Computed values

## Cd2PI [R-3m, rhombohedral]
MACE-MPA-0 (machine-learned potential) results
elastic constant C44: 8.88 GPa
Poisson's ratio (Hill average): 0.370
longitudinal speed of sound in a polycrystal: 3.238 km/s
transverse speed of sound in a polycrystal: 1.470 km/s
elastic Debye temperature: 166.2 K

## Be2Zn2S3Se [P3m1]
SevenNet-0 (machine-learned potential) results
elastic constant C44: 29.96 GPa
Poisson's ratio (Hill average): 0.293
longitudinal speed of sound in a polycrystal: 5.557 km/s
transverse speed of sound in a polycrystal: 3.006 km/s
elastic Debye temperature: 380.0 K